Calculated properties

Compound, Space group, System, Theory, Remark, d_min(F-V) [Å], d_min(F-C) [Å], F–vacancy distance (vacancy on the nearest ideal C site) [Å]
VC, Fm-3m, "F trapped at a vacancy of C, F next to 6 V and 12 C", r2SCAN, "run without spin, though r2SCAN would give the crystal moments", 2.29, 2.92, 0.00